First-principles data

| Crystal | Space group | Case | Method | Remark | Result |
|---|---|---|---|---|---|
| monoclinic NbMg4S4O | Cm | - | r²SCAN | - | mean interatomic distance between oxygen and its 6 nearest neighbouring atoms 2.310 Å; mean interatomic distance between sulfur and its 6 nearest neighbouring atoms 2.581 Å |
| tetragonal lead titanium oxide | P4mm | +2% (110) biaxial strain | LDA | doubtful: it relaxed to a cell whose proportions differ from the given one's by over 8% | energy relative to the unstrained structure 6.362 meV/atom; half-trace of the in-plane stress tensor (compression negative) 4.198 GPa |
| monoclinic magnesium vanadium iodide (MgVI4) | P2/m | - | SCAN0 | - | magnetic moment 0.50 μB/atom |
| monoclinic ordered MgGeP1.5Sb0.5 | C2 | - | r²SCAN | - | hole effective mass mh* harmonically averaged over directions 0.259 m_0 |
| hexagonal aluminum indium phosphide (Al2InP3) | P6_322 | -3.6% (10-10) biaxial strain | HSE | doubtful | lowest ω_opt(Γ) (< 0 if imaginary) -70.94 cm⁻¹ |
| monoclinic ordered InP0.6As0.2Sb0.2 | Cm | - | PET-MAD-S 1.6 (machine-learned potential) | - | Debye temperature derived from elastic moduli 251.6 K |
| monoclinic cesium rubidium iridium sulfide (CsRb2Ir3S6) | Cm | - | LDA | - | volume per atom 20.4 Å^3/atom |
| ZrTe | P4/nmm | +2.4% biaxial strain in the (001) plane, other dimensions held | LDA | doubtful | lowest ω_opt(Γ) (< 0 if imaginary) 43.80 cm⁻¹ |
| La4NiIn3 | Pmm2 | - | SG4 | - | volume per atom 29.0 Å^3/atom |
| orthorhombic strontium copper hydride (SrCuH3) | Cmc2_1 | under 2.5 GPa | r²SCAN | - | lowest ω_opt(Γ) (< 0 if imaginary) 105.0 cm⁻¹; mean electronic dielectric constant ε∞ 5.744; polarization-averaged long-wavelength refractive index 2.397 |
| tetragonal calcium scandium arsenide (CaScAs) | P4/nmm | - | r²SCAN | - | calculated band gap Eg 0.00 eV |
| tetragonal chromium iron iridium nitride (CrFe5Ir2N2) | I4/mmm | - | PET-OMat-S (machine-learned potential) | - | volume per atom 11.1 Å^3/atom |